First-principles data

1. BaMgZn₂Ga₂ (P3̄m1, No. 164), neutral missing Ga atom, supercell size: 24 atoms, reference: pure elements: DFT-HSE06 (remark: doubtful: it includes the strain energy of another functional's geometry) formation energy E_f 1.02 eV
2. Ni₄AuGa₃ (P4/mmm, No. 123), neutral Au antisite on the Ga site (site 1 of 3), supercell size: 32 atoms, reference: pure elements: DFT-r2SCAN formation energy E_f 1.01 eV